the splitting of the Si(OH)-Si bond by HF2⁻ beneath the dimer of a water-solvated nine-atom Si(100) cage with dangling bonds saturated by hydrogen (3 further explicit waters, etchant at 1 mol/L, associative path) was studied in PBE0-D3(BJ)/SMD//B3LYP-D4 (remark: this method missed its lab check), where its Gibbs energy barrier at 25 °C (largest rise from the reactants or any minimum reached first) equals 62.8 kJ/mol and its log10 of the Eyring rate per bond in s⁻¹ (25 °C, 1 mol/L of etchant) equals 1.8.